{"formula": "orthorhombic ZrO2 (space group Pbca, antipolar)", "case": "film constrained in plane to the (111) net of the polar phase, biaxially strained by +1%, in its own energetically favored orientation", "xc": "r2SCAN+rVV10", "mean Bader charge of Zr [e]": 2.69, "mean Bader charge of O [e]": -1.35}